Computed values

* cubic GeC7 [No. 215]: PBE energy of mixing from Ge and C in the Fd-3m structure 718.6 meV/atom
* Ge5C3 [P-43m]: r2SCAN energy of mixing from Ge and C in the Fd-3m structure 577.2 meV/atom
* zinc-blende GeC [F-43m]: GFN1-xTB (tight binding) energy of mixing from Ge and C in the Fd-3m structure 1050 meV/atom